Simulation summary

compound & space group & system & method & remark & result \\
\hline
romarchite (tin(II) oxide) & - & nitrogen substitutional on oxygen adjacent to the oxygen vacancy, charge -1, atom: Sn with 1 N at 2.15 Å and 2 O at 2.27 to 2.32 Å, 2.2 Å from the defect & r²SCAN ΔSCF & such values missed their lab check, which had only other elements & E$_{B}$(Sn 3d) − E$_{B}$(Sn 3d, perfect crystal) -0.83 eV; Sn 3d BE shift due to initial-state effects, relative to the perfect lattice -0.35 eV; screening contribution to the Sn 3d binding-energy shift with respect to the pristine crystal -0.48 eV \\
bulk BP (F-43m) in which Si substitutes for 3.12% of the P (N_Si = 1.3×10²¹ cm⁻³) & - & periodic array of neutral dopants, at the undoped r2SCAN lattice, no spin-orbit coupling & TASK on r²SCAN geometries & the same calculation in HSE06 missed its lab check & computed bandgap shift upon doping, measured between the host-like band edges -0.091 eV \\
OH-terminated amorphous InGaZnO$_{4}$ (6.9 OH/nm²) & - & reaction O-SiCl3* + H2O → O-SiCl2(OH)* + HCl (co-reactant's ligand exchange; following O-H* + SiCl4 → O-SiCl3* + HCl; the grafted Si is bonded to one O of the surface), 1.16 nm² cell & r²SCAN+rVV10 & one patch of a glass that a learned potential made & interatomic distance of the newly created Si-O bond in the reaction product 1.63 angstrom; interatomic distance of the newly created H-O bond in the reaction product 0.97 angstrom \\
the reaction SiCl3CH3* → SiCl2CH3* + Cl* on Co/Si-terminated CoSi2(110) & - & - & RPBE//rev-vdW-DF2 & not checked against measurements & reaction energy with each species adsorbed separately -0.33 eV \\
NiF$_{2}$ (bulk) & P42/mnm & etch reaction NiF2(s) + 2 NH3(g) → NiF2(NH3)2(g) & RPBE//r²SCAN+rVV10 & only r2SCAN+rVV10 has a lab check's verdict; a structure isn't fully relaxed; another spin state is close in energy & overall reaction energy per atom removed -0.31 eV \\
bare ZrN(100) surface & - & ordered monolayer of the amine C6H7N (R-NH2 → RNH2*, R = phenyl) & optB88-vdW on rev-vdW-DF2 geometries & not checked against measurements; a small difference, which magnifies errors & grafting energy per additional molecule between grafting densities of 3.18 and 3.82 nm⁻² (negative = favourable) -1.3 eV; grafting energy per additional molecule between grafting densities of 3.82 and 4.77 nm⁻² (negative = favourable) -0.6 eV \\
HfO2 & Pca21 & cleavage on the (100) plane, polar orthorhombic structure, axes b < c < a, cut between atomic planes 0.17 Å apart, with O outermost on both sides, reconstructed in a cell of 7.13 × 7.13 Å & r²SCAN+rVV10 on r²SCAN geometries & not checked against measurements; may depend on the slab's thickness; not fully relaxed & relaxed cleavage energy (sum over both faces, most stable structure found in r2SCAN) 3.95 J m-2 \\
a-SiO$_{2}$ at a surface coverage of 4.1 OH/nm² & - & reaction O-H* + Zr(NMe2)4 → O-Zr(NMe2)3* + HNMe2 (first ligand exchange), 1.45 nm² cell & r²SCAN+rVV10 & one patch of a glass that a learned potential made; other bonds change too; the saddle covers only a later part of the step & Δμ$_{z}$ per cell at the TS relative to the surface before reaction (z along the outward normal) 0.59 e Å \\
indium on the hafnium site near the interface of a-HfO$_{2}$ on a-InGaZn$_{4}$O$_{7}$ & - & 6.0 Å into the amorphous HfO2 from interface 2, at a site bonded to 6 O, Fermi level at the VBM of amorphous InGaZn4O7, against tetragonal In and hcp Hf & HSE06 & one site in one model; a hybrid's energy for a metal is a doubtful reference; not checked against measurements & E^f (q = +1) 6.14 eV; E^f (q = 0) 8.21 eV; E^f (q = -1) 9.49 eV \\
HCOOH* → HCOO* + H* on Mo(110) precovered with 10.7 CO/nm² & - & 1.12 nm² cell & rev-vdW-DF2 & not checked against measurements & reaction energy with each species adsorbed separately -0.89 eV \\
NbAl3 & I4/mmm & Ni on Al's site, the lowest of the inequivalent sites, rich limits set by the pure elements or spontaneous vacancies, ignoring other compounds & RPBE on r²SCAN geometries & not checked against measurements & Ni impurity formation energy in the Nb-rich limit, referenced to bulk Ni -0.25 eV; Ni impurity formation energy in the Al-rich limit, referenced to bulk Ni 0.31 eV \\
SiHCl3 adsorbed on hydroxylated bixbyite In2O3(111), with 3.4 bridging OH per nm² & - & coverage 0.56 per nm², reacted: split into SiCl3 (on O) and H (on O), 1 Si-H bond opened & rev-vdW-DF2//r²SCAN+rVV10 & not checked against measurements; electrons probably enter the slab's conduction band, so it's sensitive to the cell and method; other products may be lower & E$_{ads}$ for reactive adsorption from the gas phase (negative if exothermic) -1.79 eV \\